Calculated properties

Compound & System & Method & Remark & Al-for-Ni substitutional energy E_subst (reference states: pure solid Al, pure ferromagnetic solid Ni) [eV] \\
\hline
NiSi(010) slab with one Al atom substituted at the Ni site 5.0 Å below its Ni/Si-terminated surface & lattice constants ordered b < a < c & r²SCAN+rVV10 on rescaled rev-vdW-DF2 geometries & the same calculation in rev-vdW-DF2 missed its lab check on pure metals & 2.11 \\